Calculated properties

compound, symmetry, theory, longitudinal speed of sound in a polycrystal [km/s], transverse speed of sound in a polycrystal [km/s], elastic Debye temperature [K]
Hf2SiN4, Fd-3m, DFT (PBEsol), 6.978, 4.003, 588.4